When FeB-type TiSi (+3% uniaxial strain along [001], other dimensions held) is calculated with DFT (r2SCAN), the N(E) within ~0.2 eV of E_F is 0.307 states/eV per atom, the strain-induced change in total energy is 12.74 meV per atom and the uniaxial stress (tension positive) is 8.772 GPa.